Calculated properties

HSE06 predicts that Sc4PtAg2Ga (R-3m) has a volume of 19.2 Å³ per atom.
r²SCAN predicts that B1 cadmium oxide has a density of states within about 0.2 eV of the Fermi level of 0.120 states/eV per atom.
PET-OMat-S (machine-learned potential) gives WCo4 (I4/m) a shear modulus (Hill average) of 109.7 GPa, a Young's modulus (Hill average) of 280.9 GPa, an elastic constant C11 of 335.5 GPa, an elastic constant C12 of 134.3 GPa, an elastic constant C13 of 172.1 GPa and an elastic constant C33 of 292.3 GPa.
rev-vdW-DF2 predicts that V2Se3Te (P-6m2) has a magnetic moment of 0.29 μB per atom.
MACE-MPA-0 (machine-learned potential) predicts that Nb2Ni3Co (R-3m) has a shear modulus (Hill average) of 86.91 GPa, a Young's modulus (Hill average) of 230.3 GPa, an elastic constant C11 of 325.8 GPa, an elastic constant C12 of 160.1 GPa, an elastic constant C13 of 156.7 GPa and an elastic constant C33 of 384.0 GPa.
PET-OMat-S (machine-learned potential) gives Nb2Co7 (C2/m) (at 15 GPa) a volume of 11.3 Å³ per atom.
WC gives ReSSe (R3m) a density of states within about 0.2 eV of the Fermi level of 0.741 states/eV per atom and a mean Fermi velocity of 3.293 10⁵ m/s.
vdW-DF predicts that NiAl3 (Pmmm) (+0.8% biaxial strain in the (001) plane) has a volume of 14.8 Å³ per atom.
HISS predicts that C4Cl3CoO4Si (R3) has a calculated band gap of 6.05 eV.
r²SCAN gives RbCuWO4 (I-4) (+1.5% biaxial strain in the (001) plane) a volume of 19.1 Å³ per atom.
HSE06 predicts that Mg2Hg2STe3 (R3m) (on the lattice of Cd2Hg2STe3) has a calculated band gap of 0.17 eV.
r²SCAN gives NbW2Mo4 (I4mm) a lattice constant a of 3.176 Å, a lattice constant c of 22.31 Å, a density of 12.46 g/cm³ and a mean distance to the nearest neighbour of 2.735 Å.
vdW-DF-cx predicts that TiRhAgAl (I-4m2) has a volume of 15.2 Å³ per atom.
vdW-DF-cx predicts that BaNi2Ga5 (Immm) has a volume of 18.1 Å³ per atom.
r²SCAN predicts that Pd7Pb (Fm-3m) (on the lattice of Ag7Pb) has a density of states within about 0.2 eV of the Fermi level of 1.460 states/eV per atom, a shear modulus (Hill average) of 13.75 GPa, a Young's modulus (Hill average) of 38.20 GPa, an elastic constant C11 of 67.05 GPa, an elastic constant C12 of 52.86 GPa and an elastic constant C44 of 21.36 GPa.
BEEF-vdW predicts that Ba6Ni5O15 (R32) (at 9 GPa) has a volume of 13.4 Å³ per atom.
HSEsol predicts that BaAl2Ga2O7 (P63/m) (at 4.5 GPa) has a bulk modulus of 186 GPa.
LDA gives Ba2Al2O5 (Immm) (remark: doubtful: it includes the strain energy of another functional's geometry) a formation energy of -2.92 eV per atom.
LDA gives VNi5As (P4/mmm) a transverse speed of sound in a polycrystal of 2.747 km/s and an elastic Debye temperature of 408.5 K.
r2SCAN+D3(BJ) predicts that Bi3S4 (R-3m) (-1.6% biaxial strain in the (0001) plane) has a calculated band gap of 0.00 eV.
MN15 gives MgGeTeO6 (P312) (on the lattice of CdGeTeO6) a calculated smallest direct gap of 6.557 eV.
r²SCAN gives HfNi4Au (F-43m) a lattice constant a of 6.749 Å, a density of 13.18 g/cm³ and a mean distance to the nearest neighbour of 2.518 Å.
r²SCAN gives Cd4HgSe2Te3 (R3m) (+3.6% uniaxial strain along [11-20], other dimensions held) an energy relative to the unstrained cell of 7.955 meV/atom and a uniaxial stress, positive in tension of 2.282 GPa.
optB86b-vdW gives CrAl8 (I4/mmm) a density of states within about 0.2 eV of the Fermi level of 0.535 states/eV per atom, a spin polarisation near the Fermi level of -2.28 % and a largest spin moment on one atom of 2.192 μB.